Calculated properties

Within LDA (VWN), InS (indium(II) sulfide) (No. 187) (P = 1.5 GPa) (remark: doubtful: it includes the strain energy of another functional's geometry) is found to have a ΔH relative to C2/m of 38.39 meV atom⁻¹.